HSE run on Ba2UO2Br2F4 (C2/m, No. 12) finished: theoretical bandgap energy = 1.99 eV
HSE run on Tl3AsS3 (R3m, No. 160) finished: theoretical bandgap energy = 1.50 eV
GGA-PBEsol run on KCd2 (Fd-3m, No. 227) finished: theoretical bandgap energy = 0.00 eV
HSE run on Ca2SnO4 (Pbam, No. 55) finished: theoretical bandgap energy = 4.53 eV [measured: band gap = 5.05 eV]
HSE run on Ta2O5 (Pmmn) finished: theoretical bandgap energy = 3.85 eV [measured: Ta2O5 (phase not stated): band gap = 3.9 eV]
HSE run on CsBiCdSeS2 (Cmcm, No. 63) finished: theoretical bandgap energy = 1.99 eV
r2SCAN+rVV10 run on BiSbSe2Br2 (P3m1, No. 156) finished: theoretical bandgap energy = 1.25 eV
r2SCAN+rVV10 run on Cs2SF6 (R3m, No. 160) finished: theoretical bandgap energy = 4.33 eV